Simulation summary

formula & symmetry & case & method & result \\
\hline
HfFe$_4$Cu & F$\bar{4}$3m, cubic & - & r²SCAN & C$_{44}$ 98.58 GPa; maximum atom-resolved spin moment 2.550 Bohr magnetons; VRH Poisson's ratio 0.278; polycrystalline longitudinal sound velocity 5.199 km/s; v$_t$ (polycrystal) 2.885 km/s; θ$_D$ from the mean sound velocity 403.1 K \\
ordered Mg$_{0.5}$Zn$_{0.5}$S & Pmc2$_1$, orthorhombic & -2.4% [010] uniaxial strain & TASK & computed bandgap energy 4.37 eV \\
MgAl & C2/m & on the lattice of MgGa & vdW-DF-cx & near-Fermi-level density of states (DOS, window half-width ≈ 0.2 eV) 0.444 states/eV per atom \\
AgInGa5 & P4/mmm & - & HSE06 & lowest optical-branch frequency at the BZ center (negative for an imaginary mode) 27.56 cm-1 \\
YCo$_2$NiGa$_4$ & R$\bar{3}$m, rhombohedral & -1.5% [0001] uniaxial strain & r2SCAN+rVV10 & near-Fermi-level density of states (DOS, window half-width ≈ 0.2 eV) 0.523 states/eV per atom; strain energy 1.615 meV/atom; axial stress under uniaxial loading (tensile positive) -2.366 GPa \\
Sr4In6O12S & I-43m & - & r²SCAN & cell volume per atom 22.4 A^3/atom \\
Cu$_2$TeI$_6$ & R$\bar{3}$, rhombohedral & - & optB88-vdW & Hill shear modulus 7.04 GPa; modulus of elasticity (Hill average) 18.41 GPa; C$_{11}$ 33.06 GPa; C$_{12}$ 13.02 GPa; C$_{13}$ 9.26 GPa \\
PdNiPtSi$_2$ & Pmc2$_1$, orthorhombic & +1.2% (100) biaxial strain & r²SCAN & cell parameter a 2.850 angstrom; cell length b 6.915 angstrom; cell parameter along the c axis 6.767 angstrom; density ρ 10.37 g/cm3; average nearest-neighbor distance ⟨d$_{NN}$⟩ 2.403 angstrom; shortest Si–neighbor distance in the first coordination shell 2.380 angstrom \\
ScHfTaO$_6$ & P$\bar{3}$1c, trigonal & - & SevenNet-0 (machine-learned potential) & Hill shear modulus 72.39 GPa; modulus of elasticity (Hill average) 187.5 GPa; C$_{11}$ 303.4 GPa; C$_{12}$ 140.9 GPa; C$_{13}$ 103.0 GPa; C$_{33}$ 162.6 GPa \\
Ga$_2$Al$_5$P$_7$ & R3m, rhombohedral & uniaxial ε_[11$\bar{2}$0] = +2%, ε$_⊥$ = 0 & r²SCAN & computed minimum direct band gap 2.243 eV \\
Ni$_6$Al$_5$Ge & Cmmm, orthorhombic & - & MACE-MPA-0 (machine-learned potential) & formation energy per atom -0.56 eV per atom \\
IrGe & Pnma, orthorhombic & shear strain of +1.8% between the [100] and [001] directions & LDA & near-Fermi-level density of states (DOS, window half-width ≈ 0.2 eV) 0.540 states/eV per atom \\
Sn2C3 & Imma & - & r2SCAN+D3(BJ)-ATM & cell volume per atom 19.5 A^3/atom \\
RuIn$_3$ & P4$_2$/mnm, tetragonal & - & r²SCAN & cell volume per atom 22.6 A^3/atom \\
Hf$_3$FeRh$_2$ & P4/mmm, tetragonal & +2.4% (001) biaxial strain & PBEsol+DMFT & largest screened d-shell local moment in the paramagnetic phase 0.741 Bohr magnetons; maximum equal-time d-shell moment 1.823 Bohr magnetons; quasiparticle mass enhancement 1.536 \\
SrAg2SnS4 & I222 & - & N12-SX & computed bandgap energy 1.17 eV \\
ZrP$_2$O$_6$H$_2$ & P$\bar{3}$m1, trigonal & - & r2SCAN+D3(BJ) & bulk modulus B$_0$ 46 GPa \\
MgPb$_3$TeSe$_3$ & Pm, monoclinic & - & r²SCAN & electron effective mass 0.15 m_0 \\
Mn3IrSi & P212121 & - & PBE & magnetization M 0.00 Bohr magnetons per atom \\
AgGaTe2 & Amm2 & - & PBEsol & near-Fermi-level density of states (DOS, window half-width ≈ 0.4 eV) 0.267 states/eV per atom \\
NbTaInC & P$\bar{3}$m1, trigonal & - & PBEsol+DMFT & largest screened d-shell local moment in the paramagnetic phase 0.044 Bohr magnetons; maximum equal-time d-shell moment 1.702 Bohr magnetons; quasiparticle mass enhancement 1.041 \\
In$_2$F$_3$ & C2/m, monoclinic & +1.5% (001) biaxial strain & HSE06 & cell parameter a 15.92 angstrom; cell length b 4.377 angstrom; cell parameter along the c axis 5.916 angstrom; density ρ 5.024 g/cm3; average nearest-neighbor distance ⟨d$_{NN}$⟩ 2.222 angstrom; shortest F–neighbor distance in the first coordination shell 2.138 angstrom \\
BeAs2 & C2/c & +1.6% biaxial strain in the (001) plane, other dimensions held & PBEsol & strain energy 5.135 meV/atom; mean in-plane stress σ$_∥$ (positive = tensile) 2.680 GPa \\
CuCoBr$_2$I$_2$ & P1, triclinic & - & PBEsol & bulk modulus B$_0$ 10 GPa \\